Calculated properties

We ran HSE06 ΔSCF on r²SCAN+rVV10 geometries on an O atom (in C8H20HfO4; bonded to C and Hf, and to Si of the surface) of reacted Hf(OEt)4 (split into C6H15HfO3 (on O) and C2H5O (on Si)) on amorphous SiO2 with 4.1 OH per nm² (coverage 0.34 per nm²) (remark: its lab check passed, but had no case like this; one small patch, and a learned potential made the glass; the surface is metastable, as it has a lower form; other products may be lower) and found that its O 1s core-level binding energy (CLBE, from the surface's pre-adsorption vacuum level, aligned to one measured peak) is 538.33 eV and its O 1s CLS relative to the substrate component is 0.16 eV.
We ran r²SCAN ΔSCF on r²SCAN+rVV10 geometries on an O atom (bonded to C, and to Al of the surface) of intact adsorbed acetic acid on amorphous Al₂O₃ with 7.2 OH groups/nm² (adsorbed at an areal density of 0.90/nm²) (remark: one small patch, and a learned potential made the glass; the surface is metastable, as it has a lower form) and found that its O 1s core-level binding energy (CLBE, from the surface's pre-adsorption vacuum level, aligned to one measured peak) is 538.15 eV, its O 1s CLS relative to the substrate component is 2.12 eV, its initial-state contribution to the O 1s core-level shift relative to the substrate peak is 1.43 eV and its screening component of the substrate-referenced oxygen 1s binding-energy shift is 0.69 eV.
We ran r²SCAN ΔSCF on r²SCAN+rVV10 geometries on a surface O atom (bonded to 3 Hf, and to Zr of the adsorbate; 1.4 Å below the adsorbate-free surface's top heavy atom) beside intact adsorbed ZrCl4 on hydroxylated monoclinic HfO2(-111), with 2.3 terminal OH and 2.3 bridging OH per nm² (coverage 0.76 per nm²) (remark: its lab check passed, but had no case like this; at best metastable, as a reacted form is lower; a bond of the surface opens) and found that its O 1s core-level binding energy (CLBE, from the surface's pre-adsorption vacuum level, aligned to one measured peak) is 535.45 eV, its O 1s CLS relative to the substrate component is 0.25 eV, its initial-state contribution to the O 1s core-level shift relative to the substrate peak is 0.29 eV and its screening component of the substrate-referenced oxygen 1s binding-energy shift is -0.04 eV.